## ScCaS2 [R-3m]
PBEsol results
elastic constant C13: 55.96 GPa
elastic constant C33: 141.3 GPa
elastic constant C44: 72.91 GPa
directionally averaged bare plasma frequency: 4.490 eV
ħω_p,ab: 4.816 eV
ω_p ∥ c: 3.755 eV

## B2CSe [I-42d]
r2SCAN results
elastic constant C13: 100.2 GPa
elastic constant C33: 422.3 GPa
elastic constant C44: 214.6 GPa
ν_H: 0.137
longitudinal acoustic velocity (polycrystalline average): 9.751 km/s
transverse elastic wave velocity in the polycrystal: 6.326 km/s

## Al6PAs3Sb2 [P3m1]
PBEsol results
elastic constant C13: 33.29 GPa
elastic constant C33: 137.6 GPa
elastic constant C44: 27.75 GPa
ν_H: 0.276
empirically estimated Vickers hardness: 5.244 GPa
longitudinal acoustic velocity (polycrystalline average): 5.471 km/s

## CdBe4S2Se3 [R3m]
PBEsol results
elastic constant C13: 40.71 GPa
elastic constant C33: 172.2 GPa
elastic constant C44: 35.05 GPa
ν_H: 0.268
longitudinal acoustic velocity (polycrystalline average): 5.587 km/s
transverse elastic wave velocity in the polycrystal: 3.146 km/s